Simulation summary

| Compound | Space group | Case | expt. | Theory | Remark | Result |
|---|---|---|---|---|---|---|
| ZrTe2 | P-3m1 | sheet, 3 layers | - | PBE+D3(BJ) | - | density of states within about 0.2 eV of the Fermi energy 0.331 states/eV per atom |
| gold (Au) | - | (111) facet, 21.2 Å thick film | - | PBEsol | - | density of states within about 0.2 eV of the Fermi energy 0.301 states/eV per atom |
| C54 titanium disilicide | - | - | - | PBE | - | density of states within about 0.2 eV of the Fermi energy 0.366 states/eV per atom |
| 4H-metallic silver(0001) slab | - | 7.0 Å thick film | - | r2SCAN | - | density of states within about 0.2 eV of the Fermi energy 0.286 states/eV per atom |
| Ta2Se(100) slab | P4/nmm | 6.7 Å thick film | - | r2SCAN | - | density of states within about 0.2 eV of the Fermi energy 0.802 states/eV per atom |
| ScBaGeSi | Amm2 | - | - | PBE | - | density of states within about 0.2 eV of the Fermi energy 0.778 states/eV per atom; mean Fermi velocity ⟨vF⟩ 2.707 10⁵ m/s |
| HfZrNbN3 | P3m1 | (11-20) surface, 6.3 Å film | - | r2SCAN | - | density of states within about 0.2 eV of the Fermi energy 0.378 states/eV per atom |
| Ir2Co | Immm | - | - | PBEsol | - | density of states within about 0.2 eV of the Fermi energy 1.132 states/eV per atom; mean Fermi velocity ⟨vF⟩ 4.027 10⁵ m/s; spin polarisation near the Fermi level -4.33 %; largest atomic spin magnetic moment 0.714 μ_B |
| TiGeSi(001) slab | C2/c | 10.8 Å thick film | - | PBE | - | density of states within about 0.2 eV of the Fermi energy 0.660 states/eV per atom |
| rock-salt zirconium(III) nitride | - | - | - | PBEsol | - | density of states within about 0.2 eV of the Fermi energy 0.326 states/eV per atom; mean Fermi velocity ⟨vF⟩ 10.38 10⁵ m/s |
| EuGe2-type calcium disilicide(11-20) slab | P-3m1 | 5.8 Å thick film | - | PBE | - | density of states within about 0.2 eV of the Fermi energy 0.506 states/eV per atom |
| MoW(010) slab | Cmmm | 8.9 Å thick film | - | LDA | - | density of states within about 0.2 eV of the Fermi energy 0.872 states/eV per atom |
| WNbO4(100) slab | Cmmm | 6.9 Å thick film | - | LDA | - | density of states within about 0.2 eV of the Fermi energy 0.730 states/eV per atom |
| PtHfSi2(010) slab | Pmc21 | 6.8 Å thick film | - | LDA | - | density of states within about 0.2 eV of the Fermi energy 0.711 states/eV per atom |
| VMnO4(100) slab | Cmmm | 6.3 Å thick film | - | PBEsol | - | density of states within about 0.2 eV of the Fermi energy 0.411 states/eV per atom; spin polarisation near the Fermi level -27.26 %; largest atomic spin magnetic moment 2.602 μ_B |
| MoP | - | (10-10) film, about 8 Å thick | - | PBEsol | - | density of states within about 0.2 eV of the Fermi energy 0.657 states/eV per atom |
| triiron silicide (Fe3Si) | Pm-3m | - | Fe3Si (DO3, Fm-3m): ordered moment = 2.23 μB (for Fe, D site, 8 nearest Fe neighbours, neutron diffraction) | PBE | - | density of states within about 0.2 eV of the Fermi energy 0.738 states/eV per atom; mean Fermi velocity ⟨vF⟩ 2.425 10⁵ m/s; spin polarisation near the Fermi level -62.03 %; largest atomic spin magnetic moment 2.113 μ_B |
| Sc2BC2 | - | (110) film, ~9 Å thick, outermost Sc replaced by Be | - | vdW-DF-C09 | - | density of states within about 0.2 eV of the Fermi energy 0.434 states/eV per atom |
| α-zirconium monosilicide(100) slab | - | 3.5 Å thick film | - | PBEsol | - | density of states within about 0.2 eV of the Fermi energy 0.917 states/eV per atom |
| WGeSi(100) slab | I4mm | 6.6 Å thick film | - | WC | - | density of states within about 0.2 eV of the Fermi energy 0.760 states/eV per atom |
| B27 titanium monosilicide(100) slab | - | 13.1 Å thick film | - | r2SCAN | - | density of states within about 0.2 eV of the Fermi energy 0.465 states/eV per atom |
| Al4AuPd(11-20) slab | R-3m | 8.5 Å thick film | - | LDA | - | density of states within about 0.2 eV of the Fermi energy 0.421 states/eV per atom |
| PtNi(10-10) slab | R-3m | 6.2 Å thick film | - | LDA | - | density of states within about 0.2 eV of the Fermi energy 1.866 states/eV per atom; spin polarisation near the Fermi level -37.54 %; largest atomic spin magnetic moment 0.715 μ_B |
| In3Sn | Cm | (010) surface, 5.5 Å film | - | PBEsol | - | density of states within about 0.2 eV of the Fermi energy 0.711 states/eV per atom |
| L12-ordered PtFe3(111) slab | - | 8.6 Å thick film | - | vdW-DF-cx | - | density of states within about 0.2 eV of the Fermi energy 1.200 states/eV per atom; spin polarisation near the Fermi level -77.60 %; largest atomic spin magnetic moment 2.897 μ_B |
| MnP-type palladium monogermanide(001) slab | Pnma | 9.3 Å thick film | - | PBEsol | - | density of states within about 0.2 eV of the Fermi energy 0.544 states/eV per atom |
| NiLaBN(100) slab | P4/nmm | 7.5 Å thick film | - | PBEsol | - | density of states within about 0.2 eV of the Fermi energy 0.513 states/eV per atom |
| MoN | P63/mmc | (10-10) surface, 5.0 Å film | - | PBE | - | density of states within about 0.2 eV of the Fermi energy 0.535 states/eV per atom |
| B2 CoTi(110) slab | Pm-3m | 10.5 Å thick film | - | PBE | - | density of states within about 0.2 eV of the Fermi energy 0.848 states/eV per atom; spin polarisation near the Fermi level 28.91 %; largest atomic spin magnetic moment 0.807 μ_B |
| Hf2ZrMoPb2 | Immm | - | - | r2SCAN+SOC | - | density of states within about 0.2 eV of the Fermi energy 0.420 states/eV per atom |
| alpha-elemental tin | - | - | - | r2SCAN+rVV10 | - | density of states within about 0.2 eV of the Fermi energy 0.032 states/eV per atom |
| Sn8AuPd(010) slab | C222 | 5.9 Å thick film | - | PBE | doubtful | density of states within about 0.2 eV of the Fermi energy 0.199 states/eV per atom |